LaBiAl2O6 [Cmc21] | r2SCAN, without spin-orbit coupling, over all directions | mean electron effective mass 0.41 electron masses
lithium gallium sulfide LiGaS$_{2}$ [P3m1, #156] | r2SCAN, without spin-orbit coupling, over all directions | mean electron effective mass 0.23 electron masses
Cs$_{2}$Ge$_{2}$Se$_{5}$ [I$\bar{4}$2m, #121] | r2SCAN+rVV10, without spin-orbit coupling, over all directions | mean electron effective mass 0.92 electron masses
Ge$_{3}$Sb$_{2}$O$_{9}$ [P6$_{3}$/m, #176] | r2SCAN, without spin-orbit coupling, over all directions | mean electron effective mass 1.16 electron masses
BN [P6$_{3}$mc, #186] | r²SCAN | mean electron effective mass 0.50 electron masses
dysprosium lutetium copper oxide DyLuCu$_{2}$O$_{4}$ [P2/m, #10] | r2SCAN, over all directions | mean electron effective mass 0.72 electron masses
Sr$_{2}$[B(OH)$_{4}$](PO$_{4}$) [I$\bar{4}$, #82] | HSE06 with spin-orbit coupling where it matters, over all directions | mean electron effective mass 0.50 electron masses
SiC [I$\bar{4}$3d, #220] | r2SCAN, without spin-orbit coupling, over all directions | mean electron effective mass 0.40 electron masses [measured: SiC (phase not stated): electron mass = 0.6 m_e]
CaScAl3O7 [P-1] | r2SCAN, without spin-orbit coupling, over all directions | mean electron effective mass 0.50 electron masses
InAsO$_{4}$ [Pbcn, #60] | r2SCAN+rVV10 | mean electron effective mass 0.25 electron masses
strontium praseodymium lutetium oxide SrPr$_{2}$Lu$_{2}$O$_{7}$ [P2$_{1}$, #4] | r2SCAN, without spin-orbit coupling, over all directions | mean electron effective mass 1.68 electron masses
lead gallium fluoride PbGaF$_{7}$ [C2/m, #12] | r2SCAN+rVV10 | mean electron effective mass 0.62 electron masses
TlHo$_{3}$(AsO$_{4}$)$_{4}$ [P$\bar{4}$m2, #115] | r2SCAN+rVV10 | mean electron effective mass 0.48 electron masses
BeSiN2 [Pmc21] | HSE06 with spin-orbit coupling where it matters, over all directions | mean electron effective mass 0.44 electron masses
Li$_{2}$BeSiSe$_{4}$ [Pc, #7] | r2SCAN, without spin-orbit coupling, over all directions | mean electron effective mass 0.92 electron masses